Calculations on the (110) surface of PtSnO4 (space group I4_1md) with r²SCAN yield a γ_surf of 1.76 J/m^2.